Computed values

As5Li11Ti (Cm, monoclinic) by r2SCAN, of the electrons alone, at long wavelengths => Δn 0.215, optical refractive index 2.871
Ti3SnO8 (P2) by r2SCAN, of the electrons alone, at long wavelengths => Δn 0.170, optical refractive index 2.425
HMnNiO3 (Cmc21, orthorhombic) by HSE06, on the structure from r2SCAN, of the electrons alone, at long wavelengths => Δn 0.259, optical refractive index 2.094
As3Ca2PSi2 (C2, monoclinic) by r2SCANh, of the electrons alone, at long wavelengths => Δn 0.133, optical refractive index 2.954